Calculated properties

Calculations on LiTaNCl in P6̄m2 with r²SCAN yield a DOS within ~0.2 eV of E_F of 0.500 states/eV per atom. With GGA-PBEsol, we obtain for FePd₆Au in P4/mmm (+1.5% biaxial strain parallel to (110), zero out-of-plane strain) a DOS within ~0.2 eV of E_F of 1.028 states/eV per atom, a spin polarisation of the electronic states near the Fermi level of -28.58 % and a largest on-site spin moment of 3.385 Bohr magnetons. Calculations on CdSiAs₂ in P3m1 (at p = 3 GPa) with GGA-PBEsol yield a DOS within ~0.2 eV of E_F of 0.346 states/eV per atom and an average Fermi velocity of 4.528 10⁵ m/s. With GGA-PBEsol, we obtain for MnCoB2 in P21/m a DOS within ~0.2 eV of E_F of 0.658 states/eV per atom, a spin polarisation of the electronic states near the Fermi level of -44.41 % and a largest on-site spin moment of 1.463 Bohr magnetons. With GGA-PBE, we obtain for MnP-type PdGe in Pnma (remark: doubtful: the k-mesh, or the interpolation on it, may be too coarse) a DOS within ~0.2 eV of E_F of 0.258 states/eV per atom. Calculations on PtSi in P2₁3 with rSCAN yield a DOS within ~0.2 eV of E_F of 0.203 states/eV per atom. Calculations on A15 Mo₃Si with GGA-PBE yield a DOS within ~0.2 eV of E_F of 0.506 states/eV per atom. With LDA, we obtain for InTaSe₄ in P6̄m2 (at p = 2 GPa) a DOS within ~0.2 eV of E_F of 0.803 states/eV per atom. Calculations on InBSeF₄ in F4̄3m with LDA (remark: doubtful) yield a DOS within ~0.2 eV of E_F of 0.073 states/eV per atom. Calculations on NiPt in Pm3̄m (at p = 1.5 GPa) with PW91 yield a DOS within ~0.2 eV of E_F of 1.592 states/eV per atom and an average Fermi velocity of 3.327 10⁵ m/s. Calculations on Li₂PdCd in Fm3̄m with LDA yield a DOS within ~0.2 eV of E_F of 0.311 states/eV per atom and an average Fermi velocity of 9.206 10⁵ m/s. Calculations on CeNi₄Si in Cmmm (under biaxial strain of +0.75% in the (001) plane) with GGA-PBE (remark: doubtful) yield a DOS within ~0.2 eV of E_F of 1.058 states/eV per atom. Calculations on ZrTa₃Si₄ in Pmm2 with r2SCAN+rVV10 yield a DOS within ~0.2 eV of E_F of 0.422 states/eV per atom. With r²SCAN, we obtain for La2FeAlO6 in P4/mmm a DOS within ~0.2 eV of E_F of 0.095 states/eV per atom and a spin polarisation of the electronic states near the Fermi level of -37.28 %. With r²SCAN, we obtain for Nb₂CN in Imm2 (+3% biaxial strain parallel to (010), zero out-of-plane strain) a DOS within ~0.2 eV of E_F of 0.559 states/eV per atom, an average Fermi velocity of 3.279 10⁵ m/s, a strain energy per atom of 42.45 meV/atom and an average in-plane stress (σ_xx + σ_yy)/2 (tensile > 0) of 18.83 GPa. With GGA-PBE, we obtain for TaNbC₂ in P4/mmm a DOS within ~0.2 eV of E_F of 0.332 states/eV per atom and an average Fermi velocity of 8.661 10⁵ m/s. Calculations on Zn3GeO4 in Cm (on the lattice of Sn3GeO4) with rev-vdW-DF2 (remark: doubtful: a control may not isolate what it is meant to, or may not be quite as described) yield a DOS within ~0.2 eV of E_F of 0.127 states/eV per atom. Calculations on SnCd₂Se₂Te in P3m1 (at the lattice parameters of SnGe₂Se₂Te) with LDA yield a DOS within ~0.2 eV of E_F of 0.156 states/eV per atom. Calculations on WMoGe₂Si₂ in Amm2 with LDA (remark: doubtful) yield a DOS within ~0.2 eV of E_F of 0.139 states/eV per atom. Calculations on CoNi₃Ge₂Si₂ in Pm (under biaxial strain of +1.6% in the (010) plane) with GGA-PBE yield a DOS within ~0.2 eV of E_F of 0.320 states/eV per atom, a strain energy per atom of 1.905 meV/atom and an average in-plane stress (σ_xx + σ_yy)/2 (tensile > 0) of 1.895 GPa. Calculations on HfMoO4F2 in Pmmm (at 2 GPa) with TPSS yield a DOS within ~0.2 eV of E_F of 0.236 states/eV per atom. With LDA, we obtain for CoSbO₄ in I4̄m2 a DOS within ~0.2 eV of E_F of 0.420 states/eV per atom and a spin polarisation of the electronic states near the Fermi level of -53.81 %. With LAK, we obtain for AuAlSn2O6 in Pmm2 (at 5 GPa) (remark: doubtful) a DOS within ~0.2 eV of E_F of 0.080 states/eV per atom. Calculations on MoVP₂ in Imm2 with GGA-PBE yield a DOS within ~0.2 eV of E_F of 0.547 states/eV per atom and an average Fermi velocity of 3.551 10⁵ m/s. Calculations on D03 Fe₃Ga with GGA-PBE yield a DOS within ~0.2 eV of E_F of 0.991 states/eV per atom, an average Fermi velocity of 2.589 10⁵ m/s, a spin polarisation of the electronic states near the Fermi level of -45.97 % and a largest on-site spin moment of 2.409 Bohr magnetons. As measured, Fe3Ga (Fm-3m) has an ordered moment of 1.5 μB (for Fe, 298 K, site A). With GGA-PBEsol, we obtain for Zr6CoGa2 in P-62m a DOS within ~0.2 eV of E_F of 1.134 states/eV per atom. With LDA, we obtain for TaZrC₂ in P4/mmm (at the lattice parameters of TaNbC₂) a DOS within ~0.2 eV of E_F of 0.267 states/eV per atom and an average Fermi velocity of 7.583 10⁵ m/s. Calculations on MgSn2CdS4 in Cmmm (at 2 GPa) with PW91 yield a DOS within ~0.2 eV of E_F of 0.148 states/eV per atom. Calculations on Sc₂ZrAs₂Se₂ in Pmmm (under biaxial strain of +3% in the (010) plane) with LDA yield a DOS within ~0.2 eV of E_F of 0.448 states/eV per atom. Calculations on NbNBr in Pmn2₁ (under uniaxial strain of +1.5% in the [100] direction) with r2SCAN+D3(BJ) yield a DOS within ~0.2 eV of E_F of 0.429 states/eV per atom, a strain energy per atom of 2.306 meV/atom and a uniaxial stress (tension positive) of 2.162 GPa. Calculations on Fe₆GaSn in P6̄m2 (spin-restricted) with SCAN yield a DOS within ~0.2 eV of E_F of 2.505 states/eV per atom. Calculations on VPtTe4 in P2/m (at 8 GPa) with r2SCAN+rVV10 yield a DOS within ~0.2 eV of E_F of 0.398 states/eV per atom, a spin polarisation of the electronic states near the Fermi level of 24.71 % and a largest on-site spin moment of 1.788 Bohr magnetons.